First-principles data

## trigonal AcH$_2$I in P$\bar{3}$m1, #164
r2SCAN with spin–orbit coupling results
valence spin splitting: 0.00 meV
valence spin splitting coefficient α: 0.00 eV Å
conduction spin splitting: 0.00 meV
conduction spin splitting coefficient α: 0.00 eV Å

## monoclinic Ge$_4$SiS$_6$ in Cc, #9
r2SCAN with spin–orbit coupling results
valence spin splitting: 23 meV
conduction spin splitting: 4 meV

## Tl5NbS4Cl2 in Amm2
r2SCAN with spin–orbit coupling results
valence spin splitting: 2 meV
valence spin splitting coefficient α: 0.07 eV Å
conduction spin splitting: 230 meV
conduction spin splitting coefficient α: 1.1 eV Å

## tetragonal silver titanium selenide (Ag$_4$TiSe$_4$) in I$\bar{4}$2m, #121
r2SCAN with spin–orbit coupling results
valence spin splitting: 26 meV
valence spin splitting coefficient α: 0.44 eV Å
conduction spin splitting: 1 meV

## triclinic CaMoON$_2$ in P1, #1
r2SCAN with spin–orbit coupling results
valence spin splitting: 0.00 meV
conduction spin splitting: 2 meV
conduction spin splitting coefficient α: 0.09 eV Å

## Rb2KScBr6 in P21/c
r2SCAN with spin–orbit coupling results
valence spin splitting: 0.00 meV
valence spin splitting coefficient α: 0.00 eV Å
conduction spin splitting: 0.00 meV
conduction spin splitting coefficient α: 0.00 eV Å

## tetragonal Rb$_3$Na$_2$I$_3$Cl$_2$ in I4/mmm, #139
r2SCAN with spin–orbit coupling results
valence spin splitting: 0.00 meV
valence spin splitting coefficient α: 0.00 eV Å
conduction spin splitting: 0.00 meV
conduction spin splitting coefficient α: 0.00 eV Å

## orthorhombic barium copper protactinium sulfide (Ba$_2$CuPaS$_5$) in Cmc2$_1$, #36
r2SCAN with spin–orbit coupling results
valence spin splitting: 0.00 meV
valence spin splitting coefficient α: 0.06 eV Å
conduction spin splitting: 2 meV

## orthorhombic Na$_5$CuO$_2$(OH)$_2$ in Pnma, #62
r2SCAN with spin–orbit coupling results
valence spin splitting: 0.00 meV
valence spin splitting coefficient α: 0.00 eV Å
conduction spin splitting: 0.00 meV
conduction spin splitting coefficient α: 0.00 eV Å

## monoclinic BiCdO$_2$Cl in P2$_1$/m, #11
r2SCAN with spin–orbit coupling results
valence spin splitting: 0.00 meV
valence spin splitting coefficient α: 0.00 eV Å
conduction spin splitting: 0.00 meV
conduction spin splitting coefficient α: 0.00 eV Å

## orthorhombic barium strontium magnesium selenide (BaSr$_2$MgSe$_4$) in Cmcm, #63
r2SCAN with spin–orbit coupling results
valence spin splitting: 0.00 meV
valence spin splitting coefficient α: 0.00 eV Å
conduction spin splitting: 0.00 meV
conduction spin splitting coefficient α: 0.00 eV Å

## double perovskite Cs$_2$KInF$_6$
r2SCAN with spin–orbit coupling results
valence spin splitting: 0.00 meV
valence spin splitting coefficient α: 0.00 eV Å
conduction spin splitting: 0.00 meV
conduction spin splitting coefficient α: 0.00 eV Å

## orthorhombic calcium aluminum arsenide (Ca$_3$AlAs$_3$) in Pnma, #62
r2SCAN with spin–orbit coupling results
valence spin splitting: 0.00 meV
valence spin splitting coefficient α: 0.00 eV Å
conduction spin splitting: 0.00 meV
conduction spin splitting coefficient α: 0.00 eV Å

## triclinic Zn$_3$(PO$_4$)$_2$ (trizinc bis(orthophosphate)) in P$\bar{1}$, #2
r2SCAN with spin–orbit coupling results
valence spin splitting: 0.00 meV
valence spin splitting coefficient α: 0.00 eV Å
conduction spin splitting: 0.00 meV
conduction spin splitting coefficient α: 0.00 eV Å

## cubic BaLaMgNbO$_6$ in F$\bar{4}$3m, #216
r2SCAN with spin–orbit coupling results
valence spin splitting: 0.00 meV
conduction spin splitting: 0.00 meV
conduction spin splitting coefficient α: 0.06 eV Å

## trigonal YAgP$_2$Se$_6$ in P$\bar{3}$1c, #163
r2SCAN with spin–orbit coupling results
valence spin splitting: 0.00 meV
valence spin splitting coefficient α: 0.00 eV Å
conduction spin splitting: 0.00 meV
conduction spin splitting coefficient α: 0.00 eV Å

## monoclinic lanthanum mercury oxide (La$_2$HgO$_4$) in C2/m, #12
r2SCAN with spin–orbit coupling results
valence spin splitting: 0.00 meV
valence spin splitting coefficient α: 0.00 eV Å
conduction spin splitting: 0.00 meV
conduction spin splitting coefficient α: 0.00 eV Å

## Mg2SnO4 in P4122
r2SCAN with spin–orbit coupling results
valence spin splitting: 0.00 meV
conduction spin splitting: 0.00 meV

## rhombohedral Na$_6$Ca$_3$P$_4$S$_{16}$ in R3m, #160
r2SCAN with spin–orbit coupling results
valence spin splitting: 0.00 meV
conduction spin splitting: 0.00 meV

## triclinic C$_{17}$H$_{13}$ClN$_4$O in P$\bar{1}$, #2
r2SCAN with spin–orbit coupling results
valence spin splitting: 0.00 meV
valence spin splitting coefficient α: 0.00 eV Å
conduction spin splitting: 0.00 meV
conduction spin splitting coefficient α: 0.00 eV Å

## rhombohedral ordered Hf$_{0.25}$Zr$_{0.75}$S$_2$ in R$\bar{3}$m, #166
r2SCAN with spin–orbit coupling results
valence spin splitting: 0.00 meV
valence spin splitting coefficient α: 0.00 eV Å
conduction spin splitting: 0.00 meV
conduction spin splitting coefficient α: 0.00 eV Å

## zirconolite-2M (CaZrTi$_2$O$_7$)
r2SCAN with spin–orbit coupling results
valence spin splitting: 0.00 meV
valence spin splitting coefficient α: 0.00 eV Å
conduction spin splitting: 0.00 meV
conduction spin splitting coefficient α: 0.00 eV Å

## orthorhombic magnesium cadmium sulfide (Mg$_2$CdS$_3$) in Fdd2, #43
r2SCAN with spin–orbit coupling results
valence spin splitting: 0.00 meV
conduction spin splitting: 0.00 meV

## orthorhombic KHSi$_2$O$_5$ in Pnma, #62
r2SCAN with spin–orbit coupling results
valence spin splitting: 0.00 meV
valence spin splitting coefficient α: 0.00 eV Å
conduction spin splitting: 0.00 meV
conduction spin splitting coefficient α: 0.00 eV Å

## C12H16Cl2O2 in P21/c
r2SCAN with spin–orbit coupling results
valence spin splitting: 0.00 meV
valence spin splitting coefficient α: 0.00 eV Å
conduction spin splitting: 0.00 meV
conduction spin splitting coefficient α: 0.00 eV Å

## monoclinic C$_{15}$H$_{12}$Br$_2$N$_2$O$_3$ in Cc, #9
r2SCAN with spin–orbit coupling results
valence spin splitting: 0.00 meV
conduction spin splitting: 0.00 meV

## tetragonal Li2RbS4Sb in I-42m, #121
r2SCAN with spin–orbit coupling results
valence spin splitting: 18 meV
conduction spin splitting: 0.00 meV

## monoclinic cesium rubidium thallium chloride (CsRb$_2$TlCl$_4$) in P2/m, #10
r2SCAN with spin–orbit coupling results
valence spin splitting: 0.00 meV
valence spin splitting coefficient α: 0.00 eV Å
conduction spin splitting: 0.00 meV
conduction spin splitting coefficient α: 0.00 eV Å

## CaBi2Ta2O9 in C2/m
r2SCAN with spin–orbit coupling results
valence spin splitting: 0.00 meV
valence spin splitting coefficient α: 0.00 eV Å
conduction spin splitting: 0.00 meV
conduction spin splitting coefficient α: 0.00 eV Å

## SrCu2Se2 in Fddd
r2SCAN with spin–orbit coupling results
valence spin splitting: 0.00 meV
valence spin splitting coefficient α: 0.00 eV Å
conduction spin splitting: 0.00 meV
conduction spin splitting coefficient α: 0.00 eV Å

## Cu2In2Hf3Se8 in C2/m
r2SCAN with spin–orbit coupling results
valence spin splitting: 0.00 meV
valence spin splitting coefficient α: 0.00 eV Å
conduction spin splitting: 0.00 meV
conduction spin splitting coefficient α: 0.00 eV Å

## monoclinic potassium sodium magnesium oxide (KNaMgO$_2$) in C2/c, #15
r2SCAN with spin–orbit coupling results
valence spin splitting: 0.00 meV
valence spin splitting coefficient α: 0.00 eV Å
conduction spin splitting: 0.00 meV
conduction spin splitting coefficient α: 0.00 eV Å